{"compound": "Hf(NH)I4 on the mixed hafnium/nitrogen-terminated HfN (100) surface", "method": "rev-vdW-DF2", "remark": "the program warned about an electronic state", "shortest bond from adsorbate Hf to surface N [Å]": 2.34, "shortest bond from adsorbate Hf to surface Hf [Å]": 3.20, "shortest bond from adsorbate I to surface Hf [Å]": 2.91, "shortest bond from adsorbate N to surface Hf [Å]": 2.08, "longest Hf-I bond length within the adsorbate [Å]": 3.12, "Hf-N bond length within the adsorbate [Å]": 1.98}